Simulation summary

crystal; theory; remark; upper-limit estimate of log10(k∞ / s⁻¹) at T = 200 °C; upper-limit estimate of log10(k∞ / s⁻¹) at T = 300 °C; upper-limit estimate of log10(k∞ / s⁻¹) at T = 400 °C
gas-phase reaction InH2(NEt2) → InH(NEt2) + H; a collision-limit estimate on CCSD(T)//PBE0-D3(BJ); not checked against measurements; -16.5; -10.7; -6.6